crystal, space group, case, theory, remark, photon energy at which absorption reaches 1 per μm with spin-orbit coupling [eV]
tetragonal SnBeAg2Te4, No. 82, "gap: HSE06, wavelength: 589, thickness: 500", "r²SCAN with spin-orbit coupling, by independent particles and with the shift to HSE06's gap, where absorption reaches 1 per μm", "by direct transitions alone, 0.21 eV above the indirect gap", 1.14